Computed values

formula  space group  system  theory  remark  result  expt.
B₇N₈Sb  Imm2  cell parameters taken from AlB₇N₈  LDA  -  computed band gap 0.0 eV  -
Ba2SrMn5  Ama2  -  GGA-PBE  -  volume 26 Å³ per atom  -
Y2GeSiO7  C2/m  -  GGA-PBEsol  -  computed band gap 4.4 eV  -
intermetallic TaMo  R3̄m  (0001) biaxial strain, ε = +1.5%  r²SCAN  -  lattice constant a 9.302 Å; lattice constant c 5.436 Å; density 13.54 g/cm³; mean distance to the nearest neighbour 2.718 Å; shortest distance from Ta to its first shell of neighbours 2.718 Å; longest distance from Ta to its first shell of neighbours 2.834 Å  -
ZrHfO₄ (zirconium hafnium oxide)  P2/c  cell parameters taken from ZrTiO₄  GGA-PBE  without LO-TO splitting  highest zone-center phonon 880 cm⁻¹  -
HfTiS₄ (hafnium titanium sulfide)  -  two-dimensional crystal  HSE  -  computed band gap 1.3 eV  -
BaFe6Ni3As5  P63/mmc  -  GGA-PBE  -  magnetic moment 0.0 μB per atom  -
epsilon-CoSi  -  (001) biaxial strain, ε = -0.5%  PET-OMat-S (machine-learned potential)  -  volume 11 Å³ per atom  -
intermetallic WCu₅  P6₃22  3 GPa  EAM (force field)  -  volume 12 Å³ per atom  -
GeS  R3m  (0001) biaxial strain, ε = -1.5%  AM05  -  computed band gap 0.3 eV  unstrained GeS (Pnma): band gap = 1.8 eV (300 K)
intermetallic Mn₂CoNi  Fm3̄m  6 GPa  LDA  -  density of states within about 0.2 eV of the Fermi level 1.524 states/eV per atom; spin polarisation near the Fermi level 8.00 %; largest spin moment on one atom 2.751 μB  -
InAl3N3As  P3m1  on the lattice of InGa3N3As  GGA-PBE  -  density of states within about 0.2 eV of the Fermi level 0.113 states/eV per atom  -
IrCo₂PtSi₄ (iridium cobalt platinum silicide)  Pm  -  r²SCAN  -  computed band gap 0.0 eV  -
Ba2CaTi3O9  P4/mmm  +0.5% biaxial strain in the (001) plane  GGA-PBE  -  volume 13 Å³ per atom  -
AsGaInP  Pmm2  -  WC  without LO-TO splitting  highest zone-center phonon 321 cm⁻¹  -
SeTeZn₂  P2  (100) biaxial strain, ε = +2.4%  HSE06@PBE  -  computed smallest direct gap 1.292 eV  unstrained ZnSe0.5Te0.5 (alloy, F-43m): band gap = 2.12 eV